First-principles data

aqueous half-reaction [Co(NH3)2(H2O)4]³⁺ + e⁻ ⇌ [Co(NH3)2(H2O)4]²⁺; PBE0-D3(BJ)/SMD//B3LYP-D4 with no outer waters and a literature proton hydration energy (remark: the same calculation in ωB97M-V/SMD missed its lab check; the method's mean absolute error on like measurements is 0.38 V); standard reduction potential E° versus the standard hydrogen electrode: 2.05 V